Calculated properties

## indium gallium zinc oxide (space group #10), Ga-site vanadium, Ga and Zn ordered in rows, charge 0, spin 1, about Cs symmetry, nucleus: In with 6 O at 2.15 to 2.21 Å, 3.63 Å from the atom with the most spin, mean of 2 alike
r2SCAN on HSE06 geometries results
¹¹⁵In nuclear quadrupole coupling constant: 143 MHz
spin-up minus spin-down electron count in the atom's Voronoi cell: 0.004 electrons